Calculations on W-for-Cu substitution at the coincidence-site-lattice interface of θ-CuAl2(001) (Al-terminated) and α-quartz SiO2(0001) (O-terminated) (1 solute per 1.08 nm², 3:5 surface unit cell match, twist angle 15°, SiO2 strain 3.5% and -0.4%) with DFT (r2SCAN) (remark: not checked against measurements; an idealized interface, with no sites tried inside the SiO2; the partner has distorted; the conductor would break within itself first; the fracture surfaces are metastable; the bare oxygen-rich face may have a lower form) yield a free-surface segregation energy from a substitutional site in bulk CuAl2 (negative if bound) (solute on the CuAl2 fracture surface) of -0.46 eV.

With harmonic transition-state theory on r2SCAN+rVV10//rev-vdW-DF2, we obtain for CH3CH(CH3)OH(ads) → CH3CH(CH3)O(ads) + H(ads) on Mo(110) at a CO precoverage of 10.7 nm⁻² (1.12 nm² surface supercell) (remark: the same calculation in rev-vdW-DF2 missed its lab check on clean surfaces' barriers; may be too fast, as any rise to the separated fragments isn't counted) a log10 of the forward rate constant in s⁻¹ (200 °C) of 5.1, a log10 of the forward rate constant in s⁻¹ (300 °C) of 6.0, a log10 of the forward rate constant in s⁻¹ (400 °C) of 6.7 and a log10 of the reaction probability per collision from the gas (300 °C, if the layer doesn't block it) of -7.7.